DFT results

LuSc3N4 [R-3m] by r2SCAN -> volume 11.8 Å³/atom
Pb3Bi [Pm-3m] by r2SCAN+rVV10 -> volume 30.8 Å³/atom
CdI2-type ZrTe2 by PBE -> volume 32.2 Å³/atom